Calculated properties

| crystal | space group | case | functional | calculated widest gap near the Fermi level [eV] | calculated gap between filled and empty levels [eV] |
|---|---|---|---|---|---|
| Ag2HgGeTe4 | I-4 | Al substituting for Hg, 1 of 4 replaced | HSE06 | 0.440 | 0.000 |